First-principles data

crystal; case; functional; highest spin population of a single coordinated CO from Hirshfeld analysis; spin population on the ammine ligand from Hirshfeld analysis
gaseous Cr(CO)5(NH3)⁺; doublet, cation of: amminepentacarbonylchromium; ωB97X-D3(BJ); 0.05; 0.02